Calculated properties

An O atom (bonded to 2 In and 1 Zn at 1.85 to 2.10 Å) in melt-quenched amorphous InGaZnO₄ (quench rate 3 K/ps) (quenched, defect-free, sample ID 5) was studied in LAK on r2SCAN geometries (remark: such values missed their lab check; a learned potential made the glass), where its ¹⁷O NMR quadrupolar coupling parameter C_Q equals 3.96 MHz.